Calculated properties

Calculations on the reaction O-H* + Ru(EtCp)2 → O-Ru(EtCp)* + EtCpH (Ru(EtCp)2 = bis(ethylcyclopentadienyl)ruthenium) at a full inhibitor layer of (dimethylamino)trimethylsilane (bound by SiMe3(NMe2) + H* → SiC3H9* + C2H7N; 3.1 per nm²), less one molecule per cell, on hydroxylated m-HfO2(-111) (2.3 terminal OH/nm², 2.3 bridging OH/nm²) (1.31 nm² cell, gas at 10 Pa) with transition-state theory on optB88-vdW//r2SCAN+rVV10 (remark: not checked against measurements; the reference layer relaxed to a lower form; with estimated vibrations) yield an Arrhenius activation energy of the reaction from the adsorbed state at 250 °C of 2.00 eV, a log k (base 10, k in s⁻¹) for the surface reaction from the adsorbed state at 250 °C of -6.1 and a log10 of the reactive sticking probability at 250 °C of -19.5.